DFT results

orthorhombic Ta5GaSi2 (space group Fmmm, #69), substitutional Zn on the Ga site, 1 in 4 / N12 / average DOS within approximately ±0.4 eV of the Fermi level: 0.317 states/eV per atom
D03 Fe3Ga (space group Fm-3m, #225) / DFT-r2SCAN / average DOS within approximately ±0.4 eV of the Fermi level: 0.737 states/eV per atom / spin polarisation in the vicinity of the Fermi level: -52.20 % / largest local magnetic moment (spin contribution): 2.544 Bohr magnetons [observed: ordered moment 1.5 μB (for Fe, 298 K, site A)]
L12 NbRu3, substitutional Pb on the Nb site, 1 in 8 / rev-vdW-DF2 / average DOS within approximately ±0.4 eV of the Fermi level: 1.161 states/eV per atom
hexagonal UPdGa (space group P-62m, #189), substitutional Zn on the Pd site (next to 6 Ga and 3 U), 11.1% Zn / DFT (LDA) / average DOS within approximately ±0.4 eV of the Fermi level: 2.018 states/eV per atom / spin polarisation in the vicinity of the Fermi level: 66.30 % / net μ_spin per cell: 19.51 Bohr magnetons / largest local magnetic moment (spin contribution): 1.921 Bohr magnetons
rhombohedral Mg3Ag2Al7 (space group R-3m, #166), substitutional Ge on the Al site (7-fold site), 1 in 28 / optB88-vdW (remark: doubtful) / average DOS within approximately ±0.4 eV of the Fermi level: 0.339 states/eV per atom
L12 TaRh3, substitutional Re on the Ta site, 1 in 8 / r2SCAN+SOC / average DOS within approximately ±0.4 eV of the Fermi level: 0.582 states/eV per atom
Li2BaMg2Si2 (space group R-3m), Cd substituting for Li, 1 in 14 / BEEF-vdW / average DOS within approximately ±0.4 eV of the Fermi level: 0.172 states/eV per atom
hexagonal CaLaPt4Sn2 (space group P-6m2, #187) / DFT-PBEsol / average DOS within approximately ±0.4 eV of the Fermi level: 0.503 states/eV per atom
Zr6CuTe2 (space group P31m), S substituting for Te, 1 in 12 / r2SCAN+SOC / average DOS within approximately ±0.4 eV of the Fermi level: 0.613 states/eV per atom
Ba2AlTe4 (space group P21/m), neutral Ba vacancy (8-fold site), 28-atom cell / DFT-HSE06 (remark: doubtful: the cells may differ in a second way, such as a distortion that only some of them made, so their differences needn't come from the stated change) / average DOS within approximately ±0.4 eV of the Fermi level: 0.357 states/eV per atom
V3S2, substitutional Ti on the vanadium site (13-fold site) in a sheet, 6.67% Ti / DFT-HSE06 / average DOS within approximately ±0.4 eV of the Fermi level: 0.494 states/eV per atom
Heusler NbCo2Al (space group Fm-3m), Mg substituting for Co, 25% Mg / DFT-HSE06 / average DOS within approximately ±0.4 eV of the Fermi level: 0.260 states/eV per atom / spin polarisation in the vicinity of the Fermi level: 26.07 % / net μ_spin per cell: 3.231 Bohr magnetons / largest local magnetic moment (spin contribution): 1.603 Bohr magnetons
PtNb2S6, neutral vacancy on the Nb sublattice in a sheet, 27-atom cell / DFT-r2SCAN (remark: doubtful: the average over energy may be far from the value at the Fermi level itself, and can even change the other way) / average DOS within approximately ±0.4 eV of the Fermi level: 0.171 states/eV per atom
tetragonal Sr2MgIn7 (space group P-4m2, #115), neutral C interstitial defect, 30-atom cell / DFT-PBEsol / average DOS within approximately ±0.4 eV of the Fermi level: 0.343 states/eV per atom
tetragonal Sr2CaAu4Ga3 (space group P-4m2, #115), neutral interstitial Ca, 30-atom cell / DFT-HSE06 / average DOS within approximately ±0.4 eV of the Fermi level: 0.391 states/eV per atom
orthorhombic Ti3NbMn4 (space group Pmmm, #47), substitutional W on the Ti site (14-fold site), 1 in 12 / DFT-r2SCAN / average DOS within approximately ±0.4 eV of the Fermi level: 0.914 states/eV per atom
orthorhombic Ca2CuO3 (space group Immm, #71), substitutional Br on the O site (next to 1 Cu), 1 in 15 / r2SCAN+D4 / average DOS within approximately ±0.4 eV of the Fermi level: 0.177 states/eV per atom
Ti4MoC4 (space group I4/m) / TASK / average DOS within approximately ±0.4 eV of the Fermi level: 0.406 states/eV per atom
hexagonal Ta3NbCo12 (space group P-6m2, #187), neutral vacancy on the Ta sublattice (site 1 of 2), 48-atom cell / OFR2 / average DOS within approximately ±0.4 eV of the Fermi level: 0.936 states/eV per atom / spin polarisation in the vicinity of the Fermi level: -43.60 % / net μ_spin per cell: 27.01 Bohr magnetons / largest local magnetic moment (spin contribution): 1.289 Bohr magnetons
tetragonal Ca2Ni4InSb3 (space group P-4m2, #115), neutral vacancy on the Ni sublattice (site 1 of 3), 30-atom cell / DFT (LDA) / average DOS within approximately ±0.4 eV of the Fermi level: 0.577 states/eV per atom
tetragonal ScMnFe2C (space group P4/mmm, #123) / DFT-HSE06 / average DOS within approximately ±0.4 eV of the Fermi level: 0.344 states/eV per atom / spin polarisation in the vicinity of the Fermi level: -15.22 % / largest local magnetic moment (spin contribution): 3.137 Bohr magnetons
trigonal Sc3Ir2Co (space group P-3m1, #164), substitutional Zr on the Sc site (next to 1 Co and 7 Ir), 16.7% Zr / DFT-r2SCAN / average DOS within approximately ±0.4 eV of the Fermi level: 0.289 states/eV per atom / net μ_spin per cell: 1.587 Bohr magnetons / largest local magnetic moment (spin contribution): 1.392 Bohr magnetons
orthorhombic Ba3In2Sn3 (space group Cmcm, #63) / DFT-PBEsol / average DOS within approximately ±0.4 eV of the Fermi level: 0.436 states/eV per atom / isotropic shear modulus μ (Hill approximation): 19.90 GPa / Young's modulus (Voigt–Reuss–Hill average): 50.04 GPa / Poisson's ratio (Voigt–Reuss–Hill average): 0.257
monoclinic Ca3Mg2Al (space group P2/m, #10), neutral Mg-on-Al antisite, 48-atom cell / DFT-PBEsol / average DOS within approximately ±0.4 eV of the Fermi level: 0.712 states/eV per atom
trigonal Y2PtPd3In2 (space group P3m1, #156), substitutional Pb on the In site (next to 6 Pd), 1 in 8 / DFT-HSE06 / average DOS within approximately ±0.4 eV of the Fermi level: 0.452 states/eV per atom
rhombohedral Ag3Al4 (space group R3, #146), neutral Al-on-Ag antisite, 28-atom cell / DFT-PBEsol / average DOS within approximately ±0.4 eV of the Fermi level: 0.339 states/eV per atom
orthorhombic MoVS3Se (space group Pmm2, #25), neutral vacancy on the S sublattice (site 2 of 3), 24-atom cell / vdW-DF2 / average DOS within approximately ±0.4 eV of the Fermi level: 0.490 states/eV per atom
trigonal IrSn (space group P-3m1, #164), substitutional W on the Sn site, 1 in 18 / DFT-PBEsol / average DOS within approximately ±0.4 eV of the Fermi level: 0.425 states/eV per atom
tetragonal MoIr2Al (space group P4/mmm, #123), substitutional Ru on the Ir site, 1 in 16 / r2SCAN+SOC / average DOS within approximately ±0.4 eV of the Fermi level: 0.322 states/eV per atom
TiTa2NbCo8 (space group Cm), Hf substituting for Ta (next to 12 Co, 3 Ta and 1 Ti), 1 in 6 / DFT-PBEsol (remark: doubtful: it relaxed to a cell whose proportions differ from the given one's by over 8%) / average DOS within approximately ±0.4 eV of the Fermi level: 1.396 states/eV per atom / spin polarisation in the vicinity of the Fermi level: -7.59 % / net μ_spin per cell: 5.128 Bohr magnetons / largest local magnetic moment (spin contribution): 0.315 Bohr magnetons
hexagonal MgCu6Al (space group P-6m2, #187), substitutional Hg on the Al site, 1 in 6 / HSE03 / average DOS within approximately ±0.4 eV of the Fermi level: 0.250 states/eV per atom
TiCuAl5 (space group R3m), Zn substituting for Al (site 4 of 5), 1 in 20 / r2SCAN+D3(BJ)-ATM / average DOS within approximately ±0.4 eV of the Fermi level: 0.544 states/eV per atom